First-principles data

At the PBE0-D3(BJ)/SMD//B3LYP-D4 with 12 explicit outer waters level, the reaction [CuBr(H2O)3] + Br⁻ ⇌ [CuBr2]⁻ + 3 H2O in aqueous solution (remark: the same calculation in ωB97M-V/SMD missed its lab check; the method's mean absolute error on like measurements is 3.3 log units) shows a log K for binding at 25 °C of 4.7.
At the PBE0-D3(BJ)/SMD//B3LYP-D4 with 12 explicit outer waters level, the aqueous equilibrium [Ce(H2PO4)(H2O)8]³⁺ + H2PO4⁻ ⇌ [Ce(H2PO4)2(H2O)7]²⁺ + H2O (ligand, in any protonation state: phosphate) (remark: the same calculation in ωB97M-V/SMD missed its lab check; the method's mean absolute error on like measurements is 3.3 log units) shows a log K for binding at 25 °C of 7.6.
According to LC-ωPBE-D3(BJ)/SMD//B3LYP-D4 with no outer waters, [Rh(H2O)6]³⁺(aq) + C2H3N3(aq) ⇌ [Rh(C2H3N3)(H2O)5]³⁺(aq) + H2O (ligand, in any protonation state: 1,2,4-triazole) (remark: the same calculation in ωB97M-V/SMD missed its lab check; the method's mean absolute error on like measurements is 10.4 log units) has a log K for binding at 25 °C of 11.9.
According to PBE0-D3(BJ)/SMD//B3LYP-D4 with 12 explicit outer waters, the conversion of [Pt(C2H7NO)(H2O)2]²⁺ to [Pt(C2H7NO)2]²⁺ in water with uptake of one C2H7NO and loss of 2 H2O (ligand, in any protonation state: ethanolamine) (remark: the same calculation in ωB97M-V/SMD missed its lab check; the method's mean absolute error on like measurements is 3.3 log units) has a log K for binding at 25 °C of 12.0.
At the LC-ωPBE-D3(BJ)/SMD//B3LYP-D4 with no outer waters level, Cu(H2O)4+ + C9H6NO- = Cu(C9H6NO)(H2O) + 3 H2O (in aqueous solution) (ligand, in any protonation state: 8-hydroxyquinolinate) (remark: the same calculation in ωB97M-V/SMD missed its lab check; the method's mean absolute error on like measurements is 10.4 log units) shows a log K for binding at 25 °C of 16.7.